Computed values

r2SCAN+rVV10+SOC run on Hg2MgSeTe2 [Imm2], at 3 GPa finished: V/N = 29.9 Å³/atom
DFT-r2SCAN run on VCo2Zn [P4/mmm], shear strain of +3% between the [110] and [001] directions finished: density of states within about 0.2 eV of the Fermi energy = 1.050 states/eV per atom, ⟨vF⟩ = 1.816 10⁵ m/s, strain energy = 2.893 meV atom⁻¹, shear stress τ = 2.732 GPa
SevenNet-0 (machine-learned potential) run on Mg3Zn2S3Se2 [R3m], -2.25% uniaxial strain parallel to [1-100] finished: V/N = 23.1 Å³/atom
DFT (LDA) run on TiSn2O6 [P-31m] finished: heat of formation = -2.40 eV atom⁻¹
SevenNet-0 (machine-learned potential) run on magnesium gallium sulfide (MgGa2S4) [Cmcm] (remark: without LO-TO splitting) finished: maximum zone-center phonon frequency (no LO-TO splitting) = 337 cm^-1
r2SCAN+SOC run on BaZn3Al4 [P4/mmm] finished: V/N = 20.2 Å³/atom
r2SCAN+D3(BJ) run on In4TeSeS2 [R3m] (remark: without LO-TO splitting) finished: maximum zone-center phonon frequency (no LO-TO splitting) = 262 cm^-1
PET-OMAD-S (machine-learned potential) run on TiSiC2 [R3m] finished: K0 = 180 GPa